r2SCAN+rVV10 with HSE06 band edges run on 2H-molybdenum diselenide (space group P63/mmc, #194), Pt_Mo center, with the pure elements as reservoirs (remark: not checked against measurements) finished: defect formation energy with EF halfway between the VBM and CBM = 3.96 eV, stable charge state q at midgap EF = -1 e
r2SCAN+rVV10 run on Sc/1T-TiS2 monolayer with one upper-face S monovacancy (one Sc atom, no substrate), where it lands from above finished: q_Bader(Sc) = 1.74 e, Sc magnetic moment (Hirshfeld) = 0.10 μB, net spin moment = 4.88 μB, shortest Sc–S distance d_min = 2.30 Å, shortest Sc–Ti distance d_min = 3.15 Å
rev-vdW-DF2 run on AlF* → Al* + F* on Rh(100) (remark: this method puts whole depositions too far uphill) finished: ΔE_rxn (species adsorbed separately) = 1.65 eV
r²SCAN run on a-InZnO (In:Zn = 1:2), O atom (bonded to 2 In and 2 Zn; 3.64 Å from the defect) at interstitial H (charge +1; as a hydroxyl; nearest metals In at 2.5 Å, In at 2.5 Å, In at 2.6 Å, In at 2.7 Å and In at 3.5 Å) (remark: not checked against measurements; a learned potential made the glass; includes a lasting rearrangement of the glass; without the cell's charged background, about 0.2 eV higher per unit of positive charge; with the core hole its sign may differ) finished: O 1s binding energy shift in the initial-state approximation, relative to the O mean in the pristine film = 0.58 eV, initial-state oxygen 1s core-electron binding energy minus that of the same atom without the defect = 0.15 eV
HSE06 run on GaAl3P4 (space group P-43m, #215), Cr_Al center, an ordered alloy finished: nearest-neighbour Cr–P distance, charge state +1 = 2.33 Å, magnitude of the Cr displacement from its lattice site for defect charge +1 = 0.01 Å, nearest-neighbour Cr–P distance, charge state 0 = 2.37 Å, magnitude of the Cr displacement from its lattice site for defect charge 0 = 0.09 Å, nearest-neighbour Cr–P distance, charge state -1 = 2.42 Å, magnitude of the Cr displacement from its lattice site for defect charge -1 = 0.00 Å
r2SCAN on r2SCAN+rVV10 geometries run on 2H-MoSe2 (P63/mmc) containing 2.0×10²¹ cm⁻³ substitutional O_Se defects (6.25% of Se sites), bulk layered crystal, periodic array of neutral dopants, at the undoped r2SCAN+rVV10 lattice, no spin-orbit coupling (remark: not checked against measurements) finished: conduction band velocity renormalization v/v_undoped at the nominal Fermi level for one electron per dopant (corrected for Brillouin-zone folding) = 0.84, spectral weight of the unfolded conduction band at the level corresponding to one electron per dopant = 84 %, projection of the conduction band onto O atoms at the Fermi energy for one electron per dopant atom = 1.2 %, projected weight of the undoped conduction band on the atom to be replaced, at the level one electron per dopant would reach = 1.0 %
ωB97M-V//r2SCAN+rVV10 run on AlOF (amorphous), ligand transfer F* + Zn(C2H5)2 → C2H5* + ZnF(C2H5), which hands C2H5 to a top Al atom (originally bonded to 4 F and 2 O), 1.39 nm² cell (remark: r2SCAN+rVV10 missed its lab check on barriers; one site of one small amorphous model; the starting site has a lower form) finished: intrinsic activation energy (relative to the adsorbed reactant) = 0.91 eV, apparent activation barrier relative to the separated reactants = 0.13 eV, activation energy of the reverse reaction, measured from the adsorbed products = 0.24 eV
harmonic transition-state theory on RPBE//rev-vdW-DF2 run on reaction Mo(PhEt)2* → Mo(PhEt)* + PhEt* on Mo(110) precovered with 9.1 O per nm², 1.75 nm² cell, PhEt: ethylbenzene (remark: includes a transfer of charge that depends on the cell, and is probably overstated; the path may rise further; only an estimate, as no saddle converged; may be too fast, as any rise to the separated fragments isn't counted) finished: log₁₀ of the forward rate constant kf (s⁻¹) at 200 °C = -7.7, log₁₀ of the forward rate constant kf (s⁻¹) at 300 °C = -4.2, log₁₀ of the forward rate constant kf (s⁻¹) at 400 °C = -1.6
binary-encounter-Bethe (BEB) theory on Hartree-Fock orbitals with an ωB97M-V threshold run on gaseous V(SMe)4, name: tetrakis(methanethiolato)vanadium (remark: not checked against measurements; its ionization threshold is unsure) finished: maximum total electron-impact ionization cross section = 29.3 Å², electron ionization (EI) cross-section peak energy = 68 eV
PBEsol on HSE06 geometries run on wurtzite gallium nitride (space group P63mc, #186), nearest-neighbor Mg_Ga–Zn_Ga pair, charge 0, spin 1, about Cs symmetry, nucleus: Zn with 4 N at 1.97 to 2.08 Å, part of the defect, 2.08 Å from the atom with the most spin (remark: probably depends on the cell's size; not a gapped ground state in this method) finished: eQV_zz/h (⁶⁷Zn) = 15.6 MHz, net spin within the atom's Voronoi cell = 0.061 electrons
DD-PBE0 on HSE06 geometries run on monoclinic hafnium oxide (space group P21/c, #14), nearest-neighbor La_Hf–Ta_Hf pair, charge -1, spin 1/2, about C1 symmetry, nucleus: Ta with 7 O at 1.98 to 2.25 Å, part of the defect and with the most spin finished: net spin within the atom's Voronoi cell = 0.663 electrons
RPBE//r2SCAN+rVV10 run on otherwise clean AlN(10-10) surface, reaction NH2* + H* → NH* + H2(g) (elimination from an adsorbed fragment; the group's H leaves with the other site's H) at two bonded surface atoms (Al-NH2 and N-H), 1.23 nm² cell (remark: not checked against measurements; a structure isn't fully relaxed; the surface rearranged as it relaxed) finished: activation energy from the start of the reaction path = 5.35 eV